DFT results

CdRuPdIn (F4̄3m, cubic), on the lattice of MgRuPdIn by WC -> density of states within about 0.2 eV of the Fermi level 0.440 states/eV per atom, mean Fermi velocity 4.994 10⁵ m/s
double perovskite Ba₂ScSbO₆ by DFT-PBEsol -> lowest optical phonon at the zone centre (negative if imaginary) 102.1 cm⁻¹, mean electronic relative permittivity 4.610, long-wavelength refractive index (mean over directions) 2.147, birefringence (extraordinary less ordinary index) 0.000
Hf₂ZrIr₆Pt₃ (C2/m, monoclinic), +0.75% biaxial strain in the (001) plane by DFT-r2SCAN -> volume 16 Å³ per atom
Fr₂S₃ (Cmc2₁, orthorhombic) by r2SCAN+D3(BJ)-ATM+SOC -> volume 36 Å³ per atom
NaPS (P2₁/m, monoclinic) by optPBE-vdW -> lowest optical phonon at the zone centre (negative if imaginary) -65.93 cm⁻¹
Y₃Au₂Ga (P4/mmm, tetragonal) by mBEEF -> volume 23 Å³ per atom
NiPtF6 (R-3), +0.75% biaxial strain in the (10-10) plane by DFT-r2SCAN -> net moment 0.2 μB per atom [measured: unstrained NiPtF6 (LiSbF6 type, R-3): saturation moment per atom = 0.136 μB (4.2 K, magnetization vs 1/H)]
Ga4Al3Sb4As3 (R3m) by DFT (LDA) -> volume 25 Å³ per atom
NbW (Cmmm, orthorhombic), at 5 GPa by DFT-PBEsol -> volume 16 Å³ per atom
V₃In (Pm3̄n, cubic), at 6 GPa by DFT-r2SCAN -> lattice constant a 4.885 Å, density 7.624 g/cm³, mean distance to the nearest neighbour 2.515 Å, mean distance from the V site to its 14 nearest neighbours 2.839 Å
SnGe6C (R3m) by DFT (LDA) -> volume 20 Å³ per atom
Ti₂Al₅Ag (Amm2, orthorhombic) by LAK -> density of states within about 0.4 eV of the Fermi level 0.416 states/eV per atom, spin polarisation near the Fermi level -0.12 %, largest spin moment on one atom 0.358 μB
Hf₂Mo (P3̄m1, trigonal) by rev-vdW-DF2 -> theoretical band gap 0.0 eV
Sr₃SeTe₂ (P3̄m1, trigonal) by MACE-MPA-0 (machine-learned potential) -> elastic constant C44 28.06 GPa, Poisson's ratio (Hill average) 0.238, longitudinal speed of sound in a polycrystal 3.727 km/s, transverse speed of sound in a polycrystal 2.185 km/s, elastic Debye temperature 219.2 K
alpha-V₂O₅, +1.5% uniaxial strain along [010] by MACE-MPA-0 (machine-learned potential) (remark: doubtful: it relaxed to a cell whose proportions differ from the given one's by over 8%) -> energy relative to the unstrained cell 0.923 meV/atom, uniaxial stress, positive in tension 1.394 GPa
CuAl₄ (R3̄m, rhombohedral) by DFT-HSE06 -> lowest optical phonon at the zone centre (negative if imaginary) 95.23 cm⁻¹
ScGaAl (Pmma, orthorhombic) by DFT-r2SCAN -> density of states within about 0.2 eV of the Fermi level 0.363 states/eV per atom
LaSeO₃F (P2₁/m, monoclinic) by DFT (LDA) -> energy of formation -2.5 eV per atom
Ca₄YScTe₆ (C2/m, monoclinic) by DFT-PBEsol -> density of states within about 0.4 eV of the Fermi level 0.418 states/eV per atom, shear modulus (Hill average) 29.22 GPa, Young's modulus (Hill average) 73.03 GPa, Poisson's ratio (Hill average) 0.250, longitudinal speed of sound in a polycrystal 4.165 km/s, transverse speed of sound in a polycrystal 2.405 km/s
FePtNi (I4mm, tetragonal), +0.8% biaxial strain in the (110) plane by SCAN -> net moment 1.4 μB per atom
SrNiSi (P4/nmm, tetragonal) by MACE-MPA-0 (machine-learned potential) -> bulk modulus 41 GPa
ZnTiO₃ (Cmc2₁, orthorhombic) by optB86b-vdW -> energy of formation -2.5 eV per atom [measured: ZnTiO3 (R-3): formation enthalpy = -309.1 kcal/mol (298 K)]
LaAgCuAl₃ (P6̄m2, hexagonal), on the lattice of LaAgCuZn3 by DFT-PBEsol -> resistivity from phonons at 300 K (in the basal plane) 14.52 μΩ cm, resistivity from phonons at 300 K (along c) 17.62 μΩ cm, electron-phonon coupling constant λ 0.243, electrons' mean free path at 300 K 13.41 nm
Ba₆HfO₈ (Fm3̄m, cubic) by DFT-PBEsol -> energy of formation -2.9 eV per atom
W₂Mo₄RuIr (Pmmm, orthorhombic) by DFT-HSE06 (remark: doubtful: it includes the strain energy of another functional's geometry) -> energy of formation 0.0 eV per atom
LiAlS2 (I-42d) by DFT-PBEsol -> volume 20 Å³ per atom
GaAlPSb (P4̄m2, tetragonal), at 4.5 GPa by DFT-r2SCAN -> volume 23 Å³ per atom
MoCo₂Au₂ (P3̄m1, trigonal) by DFT-PBEsol -> volume 14 Å³ per atom
Ba₂Ag₂SeTeF₂ (P4mm, tetragonal), +1.5% biaxial strain in the (100) plane by DFT-HSE06 -> lattice constant c 9.817 Å, density 6.244 g/cm³, mean distance to the nearest neighbour 2.744 Å, shortest distance from Ba to its first shell of neighbours 2.643 Å, longest distance from Ba to its first shell of neighbours 2.715 Å, strain normal to the (100) plane -0.979 %
NbRu₂Pt (P4/mmm, tetragonal), +3.38% shear strain between [100] and [001] by DFT-PBEsol (remark: without LO-TO splitting) -> top optical phonon 227 cm⁻¹
Sc₄Pd₃PtBi₄ (P4̄3m, cubic) by DFT-PBEsol -> energy of formation -0.9 eV per atom
HfFeS2 (P-31m) by AM05+SOC (remark: not the ground state) -> density of states within about 0.4 eV of the Fermi level 0.791 states/eV per atom, largest spin moment on one atom 2.757 μB, largest orbital moment on one atom, in size 0.112 μB